DFT results

At the r²SCAN level, rhombohedral ClIN₂Sr₄ (R-3m) shows a r2SCAN band gap before spin-orbit correction of 2.21 eV.
At the r²SCAN level, BaCa3 (Pm-3m) shows an avg. Bader charge (Ba) of 0.63 e and an avg. Bader charge (Ca) of -0.21 e.
According to r²SCAN, Na6HCl5 (C2/m) has an energy separation ΔE to the next valence band of 1.35 eV.
At the r²SCAN level, hexagonal LaPtRh (P-6m2) shows an unscreened plasma energy of the conduction electrons of 1.63 eV, a lowest bare plasma energy over all polarisations of 1.53 eV, an energy of the lowest-lying plasmon of 9.39 eV, a solar absorptance at zero transmittance of 43 %, a luminous transmittance of a 10 nm thick film of 14 % and a bandwidth of hyperbolic dispersion of 0.00 eV.
According to r²SCAN, tetragonal InPt₃Sn₄Sr₂ (P-4m2) has a reflectance at 450 nm of 44 %, a reflectance at 550 nm of 55 %, a reflectance at 633 nm of 52 % and a reflectance at 650 nm of 52 %.
At the HSE level, monoclinic Cl₆CrCsFe (C2) shows a calculated Eg of 2.72 eV.
According to r²SCAN, cubic CoGeRuSc (F-43m) has a DOS(EF) of 0.099 per eV per atom.
At the r2SCAN+U level, rhombohedral MoNb₃O₂₄P₆ (R3) shows a bulk modulus K of 62 GPa.
At the r²SCAN level, rhombohedral Hf₄N₈Sc₃Ta (R-3m) shows a bulk modulus K of 262 GPa.
According to r²SCAN, tetragonal Ge₂LaTa₂ (I4/mmm) has an enthalpy of formation of -0.59 eV/atom.
According to r²SCAN, orthorhombic AuY (Cmcm) has a modulus of rigidity of 17.7 GPa, a Young's modulus of 49.9 GPa, a negative ratio of transverse to axial strain of 0.41, a density of 9.98 g/cm³, a modulus of hydrostatic compression of 88.5 GPa and a universal anisotropy index A^U of 11.
According to r²SCAN, orthorhombic Ir₅NpP₂ (Immm) has an enthalpy of formation of -0.70 eV/atom.
At the r2SCAN+U level, trirutile O₆Ta₂V shows a modulus of rigidity of 93.1 GPa, a Young's modulus of 243 GPa, a negative ratio of transverse to axial strain of 0.30, a density of 8.09 g/cm³, a modulus of hydrostatic compression of 206 GPa and a universal anisotropy index A^U of 1.7.
At the r2SCAN + SOC level, AgBi2SbS6 (R3) shows a valence-band spin-splitting energy of 29 meV, a spin splitting of the conduction band of 36 meV and a conduction band spin splitting parameter αc of 0.20 eV Å.
According to r²SCAN, monoclinic PSc₃Te₂ (C2/c) has a reflectance at 450 nm of 32 %, a reflectance at 550 nm of 27 %, a reflectance at 633 nm of 23 % and a reflectance at 650 nm of 23 %.
According to r2SCAN+rVV10, monoclinic HgK₂SeTe (P2₁/m) has a calculated Eg of 1.05 eV.